First-principles data

formula & theory & remark & hole barrier [eV] \\
\hline
largely disordered HfNi/amorphous hafnium oxide, with 4.5 O/nm² at the interface & r2SCAN with HSE06 band edges & a learned potential made the glass; doubtful & 4.334 \\
Fe3Ga on amorphous HfO2 & r2SCAN with HSE06 band edges & a learned potential made the glass; doubtful & 3.771 \\
monolayer Bi2Se3 on HfN(100) & r2SCAN+rVV10 with HSE06 band edges & the sheet didn't stay whole; this method failed a lab check: a barrier's change between two contacts, against spectra & 1.823 \\
Ta3Sc/amorphous alumina & r2SCAN with HSE06 band edges & a learned potential made the glass; doubtful & 4.829 \\